Simulation summary

Calculations on tetragonal Cl5 Cs4 Tl1 [I4, No. 79] (+2.4% uniaxial strain along [100]) with DFT-r2SCAN yield a volume of 41.5 Å³ per atom.

With PET-OMat-S (machine-learned potential), we obtain for ScZrTi2P2 [I4mm] a formation energy of -1.16 eV per atom.